r²SCAN gives chromium(II) bromide (CrBr$_2$) (P4$_2$/mnm) a magnetic moment per atom of 1.3 μB per atom.